Simulation summary

formula  symmetry  case  theory  remark  a_iso(⁶⁷Zn) [MHz]  axial hyperfine parameter b(⁶⁷Zn) (where A∥ = a + 2b) [MHz]
wurtzite ZnO  #186  N-Cu pair (NO–CuZn), charge +2, spin 1, about Cs symmetry, nucleus: Zn with 4 O at 1.92 to 2.11 Å, 2.72 Å from the atom with the most spin, mean of 2 alike  PBEsol on HSE06 geometries  the isotropic part lacks core polarization  2.89  0.92
ZnGaInO₄  #10  O-Hf pair (Oᵢ–Hf_In), Ga and Zn ordered in rows, charge 0, spin 1/2, on the In site with 6 O at a mean 2.19 Å, about Cs symmetry, nucleus: Zn with 6 O at 2.02 to 2.26 Å, 2.07 Å from the atom with the most spin  DD-PBE0 on HSE06 geometries  this charge is never the stable one; the isotropic part lacks core polarization  -23.0  0.72